[HSE06 ΔSCF on r2SCAN+rVV10 geometries] dried non-crystalline SiO2 with strained, surface-exposed Si and free OH at an areal density of 1.4 nm⁻², C atom (bonded to 3 H and C; one of 4 alike) of intact adsorbed Hf(NEtMe)4, θ = 0.69 nm⁻² (remark: not checked against measurements; one small patch, and a learned potential made the glass; the surface is metastable, as it has a lower form; at best metastable, as a reacted form is lower): C 1s binding energy shift relative to C bonded to 3 H and one C in gas-phase Hf(NEtMe)4 = 0.09 eV
[PBEsol ΔSCF on r2SCAN+rVV10 geometries] monoclinic HfO2 with a fluorinated (001) face carrying bridging fluorine at an areal density of 7.6 nm⁻², C atom (bonded to 3 H and Si; one of 2 alike) of intact adsorbed SiMe2(NMe2)2, θ = 0.95 nm⁻² (remark: not checked against measurements; one of several forms of this termination; the surface is metastable, as it has a lower form): C 1s photoemission peak shift on the binding-energy scale, taking C coordinated to 3 H and one Si in vapor-phase SiMe2(NMe2)2 as zero = 0.32 eV
[PBEsol ΔSCF on r2SCAN+rVV10 geometries] pristine β-Si3N4(0001), C atom (in C2H8NSi; bonded to 3 H and N; one of 2 alike) of reacted SiH3(NMe2) (split into C2H8NSi (on N and Si) and H (on Si)), θ = 0.67 nm⁻² (remark: not checked against measurements; the surface is metastable, as it has a lower form; other products may be lower): core-level C 1s binding-energy shift (relative to C bonded to 3 H and N in gaseous SiH3(NMe2)) = 0.22 eV
[r2SCAN ΔSCF on r2SCAN+rVV10 geometries] bare Ir(111) slab, C atom (in C11H10Co2O5; bonded to O and Co, and to Ir of the surface; one of 2 alike) of the adsorbed product of the step CCTBA → CO* + C11H10Co2O5* (CCTBA dissociates at its Co-C bond), θ = 0.98 nm⁻² (remark: not checked against measurements; the product may have lower forms): core-level C 1s binding-energy shift (relative to C bonded to O and Co in gaseous CCTBA, a mean over 6 such atoms, after adding the adsorbate-free surface's work function) = -2.06 eV, initial-state part of the C 1s shift (relative to C bonded to O and Co in gaseous CCTBA, a mean over 6 such atoms, after adding the adsorbate-free surface's work function) = 0.53 eV, final-state (screening) part of the C 1s shift (relative to C bonded to O and Co in gaseous CCTBA, a mean over 6 such atoms, after adding the adsorbate-free surface's work function) = -2.59 eV
[PBEsol ΔSCF on r2SCAN+rVV10 geometries] bare r-TiO2(110) (rutile phase), C atom (in C6H14N; bonded to H, N and 2 C; one of 2 alike) of the adsorbed product of the step SiH3(NiPr2) → SiH3* + NiPr2*, θ = 0.87 nm⁻² (remark: not checked against measurements; the product may have lower forms): core-level C 1s binding-energy shift (relative to C bonded to H, N and 2 C in gaseous SiH3(NiPr2)) = -0.21 eV
[HSE06 ΔSCF on r2SCAN+rVV10 geometries] clean, dimerized Si0.5Ge0.5(100) with p(2x2) dimer buckling, C atom (in C4H10AlO; bonded to 3 H and C; one of 2 alike) of reacted AlMe2(OiPr) (split into C4H10AlO (on Ge and Si) and CH3 (on Si)), θ = 0.82 nm⁻² (remark: not checked against measurements; one random arrangement of the alloy; other products may be lower): chemical shift of the C 1s binding energy against C with 3 H and one C as neighbours in the free AlMe2(OiPr) molecule = 0.03 eV
[HSE06 ΔSCF on r2SCAN+rVV10 geometries] bare Ge(100) p(2×2) surface with tilted dimers, C atom (bonded to 3 H and N; one of 8 alike) of intact adsorbed Ti(NMe2)4, θ = 0.78 nm⁻² (remark: not checked against measurements): C 1s core-level shift vs. C bonded to 3 H and N in gas-phase Ti(NMe2)4, averaged over 8 such atoms = -0.11 eV
[HSE06 ΔSCF on r2SCAN+rVV10 geometries] clean (10-10)-oriented AlN surface, C atom (in C2H5; bonded to 2 H and C, and to Al of the surface) of reacted AlEt3 (split into C4H10Al (on Al and N) and C2H5 (on Al)), θ = 1.08 nm⁻² (remark: not checked against measurements; other products may be lower): ΔE_B(C 1s) with C bonded to 2 H, C and Al in gas-phase AlEt3 as zero = -1.16 eV